Calculated properties

C4 Sc1 Ta4 (I4/m)
functional: PBEsol
volumetric mass density: 12.25 g/cm^3
energy above the lowest-energy combination of other phases: -22 meV/atom
total DOS at the Fermi energy: 0.18 per eV per atom

Fe4 Mn3 Si3 Ti1 V1 (P3m1)
functional: r2SCAN
volumetric mass density: 7.19 g/cm^3
energy above the lowest-energy combination of other phases: 27 meV/atom
cohesive energy (E_coh): 4.69 eV atom⁻¹
total DOS at the Fermi energy: 0.20 per eV per atom

N1 Tc7 (R3̄)
functional: r2SCAN
volumetric mass density: 11.01 g/cm^3
energy above the lowest-energy combination of other phases: 27 meV/atom
cohesive energy (E_coh): 6.15 eV atom⁻¹
total DOS at the Fermi energy: 0.77 per eV per atom

Cd2 O1 Sc2 (P3̄m1)
functional: r2SCAN+rVV10
volumetric mass density: 6.34 g/cm^3
energy above the lowest-energy combination of other phases: 111 meV/atom
cohesive energy (E_coh): 4.18 eV atom⁻¹
total DOS at the Fermi energy: 0.51 per eV per atom

Fe3 Ni2 (R3̄m)
functional: r2SCAN
volumetric mass density: 8.27 g/cm^3
energy above the lowest-energy combination of other phases: 79 meV/atom
cohesive energy (E_coh): 4.67 eV atom⁻¹
total DOS at the Fermi energy: 0.93 per eV per atom

Be2 Ge1 S4 (I4̄2m)
functional: r2SCAN
volumetric mass density: 2.95 g/cm^3
energy above the lowest-energy combination of other phases: 37 meV/atom
cohesive energy (E_coh): 4.16 eV atom⁻¹

Mg2ZnSbAs (P3m1)
functional: r2SCAN
volumetric mass density: 4.66 g/cm^3
energy above the lowest-energy combination of other phases: 20 meV/atom
cohesive energy (E_coh): 2.54 eV atom⁻¹

Hf1 Mo1 Se2 Te2 (P3̄m1)
functional: rev-vdW-DF2
volumetric mass density: 7.59 g/cm^3
energy above the lowest-energy combination of other phases: 19 meV/atom
total DOS at the Fermi energy: 0.10 per eV per atom